DFT results

ωB97M-V/SMD//B3LYP-D4 predicts that TS-1 of the aqueous oxidation of the Al–N bond of Al(OH)₂(H₂O)–NH₂ (cluster representing AlN) by Br₂ (3 further explicit waters, etchant at 1 mol/L, multistep oxidation; at this point: N-Br forms) has a Al-N Wiberg bond order (bond to the leaving group) of 0.63, an intrinsic atomic orbital charge on the central Al of 1.52 e and an intrinsic atomic orbital charge on the leaving N of -1.08 e. ωB97M-V/SMD//B3LYP-D4 gives the intermediate in the aqueous oxidation of the Al-N bond of AlCl2(H2O)-NH2 (a cluster model of AlN) by H2O2 (3 further explicit waters, etchant at 1 mol/L, multistep oxidation; at this point: with the bond whole and a new group other than water on the metal) a Al-N Wiberg bond order (bond to the leaving group) of 0.37, an intrinsic atomic orbital charge on the central Al of 1.19 e and an intrinsic atomic orbital charge on the leaving N of -0.80 e. ωB97M-V/SMD//B3LYP-D4 gives the transition state of the first step in aqueous-phase Al-N cleavage of the AlN model compound Al(OH)F(H₂O)-NHAl(OH)₂(H₂O) by F⁻ (3 further explicit waters, etchant at 1 mol/L, a path on which the metal first binds the new group; at this point: Al-F forms and H transfer) a Al-N Wiberg bond order (bond to the leaving group) of 0.44, an intrinsic atomic orbital charge on the central Al of 1.53 e, an intrinsic atomic orbital charge on the leaving N of -1.06 e and a Al-F Wiberg bond order (forming bond) of 0.11. ωB97M-V/SMD//B3LYP-D4 predicts that the TS1 structure on the aqueous-phase pathway for Al–N scission of Al(OH)F(H₂O)-NHAl(OH)₂(H₂O) (a molecular model of AlN) by the HF₂⁻ anion (3 further explicit waters, etchant at 1 mol/L, a path on which the metal first binds the new group; at this point: Al-F forms and H transfer) has a Al-N Wiberg bond order (bond to the leaving group) of 0.44, an intrinsic atomic orbital charge on the central Al of 1.53 e, an intrinsic atomic orbital charge on the leaving N of -1.06 e and a Al-F Wiberg bond order (forming bond) of 0.12.